Relaxed structures from a DFT study of the gas-phase ligand exchange Ti(CH3)2Cp2 + AlCl3 → Ti(CH3)Cp2Cl + Al(CH3)Cl2

They can include metastable forms and fragments. Learned potentials proposed many of the starting structures.

A free molecule (11 C, 1 Cl, 13 H and 1 Ti atoms, singlet), relaxed in ωB97X-D3(BJ):
26
pbc="F F F"
Ti 0.205 -0.047 0.333
C -1.209 1.107 1.462
H -0.66 1.906 1.981
H -1.666 0.46 2.225
H -2.012 1.562 0.86
C 1.645 1.828 0.153
H 2.058 2.238 1.073
C 2.215 0.778 -0.614
H 3.14 0.252 -0.382
C 1.34 0.494 -1.681
H 1.493 -0.26 -2.451
C 0.213 1.35 -1.564
H -0.646 1.382 -2.233
C 0.421 2.192 -0.445
H -0.252 2.974 -0.104
C -1.118 -1.889 1.064
H -1.385 -1.935 2.118
C -1.839 -1.216 0.045
H -2.787 -0.696 0.169
C -1.101 -1.325 -1.153
H -1.389 -0.922 -2.122
C 0.08 -2.069 -0.873
H 0.857 -2.34 -1.586
C 0.052 -2.431 0.49
H 0.834 -2.965 1.026
Cl 1.512 -0.425 2.207

The products' complex (1 Al, 12 C, 3 Cl, 16 H and 1 Ti atoms, singlet), relaxed in ωB97X-D3(BJ):
33
pbc="F F F"
Ti 0.039 0.796 0.054
C -1.791 0.128 -0.793
H -1.561 -0.478 -1.679
H -2.303 -0.512 -0.063
H -2.469 0.945 -1.087
C 0.867 -4.797 0.179
H 1.826 -4.749 -0.365
H 0.388 -5.756 -0.081
H 1.087 -4.819 1.259
C 0.484 2.622 -1.328
H -0.021 3.576 -1.19
C 0.056 1.57 -2.173
H -0.849 1.562 -2.776
C 0.999 0.522 -2.08
H 0.913 -0.458 -2.549
C 2.039 0.946 -1.212
H 2.9 0.35 -0.914
C 1.726 2.238 -0.749
H 2.332 2.84 -0.075
C -1.623 1.492 1.572
H -2.666 1.543 1.269
C -0.977 0.37 2.139
H -1.419 -0.616 2.292
C 0.367 0.729 2.407
H 1.13 0.07 2.82
C 0.565 2.055 1.976
H 1.491 2.619 2.054
C -0.668 2.529 1.444
H -0.856 3.529 1.057
Al -0.287 -3.31 -0.281
Cl -2.078 -3.11 0.874
Cl 0.958 -1.467 0.371
Cl -0.595 -2.961 -2.371

The reactants' complex (1 Al, 12 C, 3 Cl, 16 H and 1 Ti atoms, singlet), relaxed in ωB97X-D3(BJ):
33
pbc="F F F"
Ti -0.471 -0.178 0.046
C -1.159 0.551 1.931
H -1.311 1.639 1.901
H -0.421 0.33 2.716
H -2.113 0.079 2.221
C 1.422 0.924 0.323
H 1.793 0.437 -0.591
H 1.75 0.535 1.291
H 1.131 1.976 0.268
C -1.334 1.891 -0.789
H -1.144 2.816 -0.245
C -2.423 1.014 -0.574
H -3.224 1.154 0.149
C -2.268 -0.091 -1.442
H -2.947 -0.938 -1.523
C -1.082 0.113 -2.202
H -0.683 -0.551 -2.968
C -0.516 1.343 -1.804
H 0.409 1.779 -2.186
C -0.563 -2.42 -0.745
H -1.026 -2.647 -1.703
C -1.228 -2.346 0.503
H -2.291 -2.513 0.677
C -0.259 -2.044 1.497
H -0.449 -1.955 2.564
C 0.986 -1.889 0.856
H 1.94 -1.659 1.329
C 0.795 -2.101 -0.537
H 1.571 -2.042 -1.301
Al 3.417 1.594 0.138
Cl 3.756 2.888 1.771
Cl 3.421 2.536 -1.769
Cl 4.52 -0.224 0.196
